Within r2SCAN meta-GGA, vacancy-mediated vanadium diffusion in C1 Mo2 (Pbcn) (on the Mo site, paired with a V_Mo, axes a < c < b) (remark: this method missed its lab check; a structure wasn't relaxed in its final electronic state) is found to have a diffusion activation energy at constant vacancy concentration of 2.52 eV.
Within optB86b-vdW on r²SCAN geometries, vacancy-mediated palladium diffusion in C2 Si1 Ti3 (P6_3/mmc) (substitutional on the Si site, paired with V_Si) (remark: the same calculation in r2SCAN missed its lab check) is found to have a diffusion activation energy at constant vacancy concentration of 0.74 eV.
Vacancy-mediated vanadium diffusion in Al1 Rh1 (Pm-3m) (substitutional on the Rh site, paired with V_Rh) was studied in RPBE on r²SCAN geometries (remark: the same calculation in r2SCAN missed its lab check; an upper bound), where its diffusion activation energy at constant vacancy concentration equals 3.15 eV.
Vacancy-mediated gold diffusion in Al3 Ru2 (I4/mmm) (initial configuration Au on Al site plus V(Al), ground-state pair has Au shifted to the Ru site) was studied in PBEsol on r²SCAN geometries (remark: the same calculation in r2SCAN missed its lab check; an upper bound), where its diffusion activation energy at constant vacancy concentration equals 0.78 eV.
Within r2SCAN meta-GGA, Ga migration by the vacancy mechanism in ScAl (Pm-3m) (on Al's site, paired with a vacancy of Al) (remark: this method missed its lab check; the whole cell distorts, so it may depend on the cell's size; an upper bound) is found to have a diffusion activation energy at constant vacancy concentration of 2.66 eV.
Within PBEsol on r²SCAN geometries, vacancy-mediated palladium diffusion in N1 V1 (P-6m2) (on the V sublattice, in a pair with one V vacancy) (remark: the same calculation in r2SCAN missed its lab check; a structure wasn't relaxed in its final electronic state) is found to have a diffusion activation energy at constant vacancy concentration of 2.43 eV.
Within optB86b-vdW on r²SCAN geometries, vacancy-mediated gallium diffusion in Al1 Ru1 (Pm-3m) (substitutional on the Ru site, paired with V_Ru) (remark: the same calculation in r2SCAN missed its lab check; an upper bound) is found to have a diffusion activation energy at constant vacancy concentration of 2.10 eV.
Within PBEsol on r²SCAN geometries, vacancy-mediated indium diffusion in Al2 Pt1 (Fm-3m) (substitutional on the Al site, paired with V_Al) (remark: the same calculation in r2SCAN missed its lab check) is found to have a diffusion activation energy at constant vacancy concentration of 0.75 eV.
Co migration by the vacancy mechanism in RhSi (Pnma) (on Si's site, paired with a vacancy of Si, axes b < a < c) was studied in optB86b-vdW on r²SCAN geometries (remark: the same calculation in r2SCAN missed its lab check), where its diffusion activation energy at constant vacancy concentration equals 0.38 eV.
Within optB86b-vdW on r²SCAN geometries, vacancy-mediated beryllium diffusion in Si2 Zr1 (Cmcm) (Si-site substitution with a V_Si partner, c < a < b setting) (remark: the same calculation in r2SCAN missed its lab check) is found to have a diffusion activation energy at constant vacancy concentration of 1.49 eV.
Within r2SCAN meta-GGA, vacancy-mediated antimony diffusion in Al1 C1 Ti2 (P6_3/mmc) (substitutional on the Al site, paired with V_Al) (remark: this method missed its lab check) is found to have a diffusion activation energy at constant vacancy concentration of 0.65 eV.
Vacancy-mediated silver diffusion in Pd2 Si1 (P-62m) (substitutional on the Pd site, paired with V_Pd) was studied in RPBE on r²SCAN geometries (remark: the same calculation in r2SCAN missed its lab check), where its diffusion activation energy at constant vacancy concentration equals 1.09 eV.
Fe migration by the vacancy mechanism in Ta2C (P-3m1) (on Ta's site, paired with a vacancy of Ta) was studied in PBEsol on r²SCAN geometries (remark: the same calculation in r2SCAN missed its lab check), where its diffusion activation energy at constant vacancy concentration equals 2.30 eV.
Rh migration by the vacancy mechanism in NbB2 (P6/mmm) (on Nb's site, paired with a vacancy of Nb) was studied in PBEsol on r²SCAN geometries (remark: the same calculation in r2SCAN missed its lab check), where its diffusion activation energy at constant vacancy concentration equals 4.91 eV.
Vacancy-mediated palladium diffusion in Si2 Ta1 (P6_222) (substitutional on the Ta site, paired with V_Ta) was studied in r2SCAN meta-GGA (remark: this method missed its lab check; an upper bound), where its diffusion activation energy at constant vacancy concentration equals 5.27 eV.
Vacancy-mediated bismuth diffusion in C1 Ta1 (Fm-3m) (substitutional on the C site, paired with V_C) was studied in PBEsol on r²SCAN geometries (remark: the same calculation in r2SCAN missed its lab check; may not be converged with the cell's size), where its diffusion activation energy at constant vacancy concentration equals 3.58 eV.